Calculated properties

When monoclinic Pb$_{5}$SnSeTe$_{2}$S$_{3}$ (space group Pm) is calculated with AM05 (remark: doubtful: it includes the strain energy of another functional's geometry), the excess enthalpy over a mechanical mixture of Pm SnPb$_{5}$SeTe$_{5}$ and Pm SnPb$_{5}$SeS$_{5}$ is 49.81 meV per atom.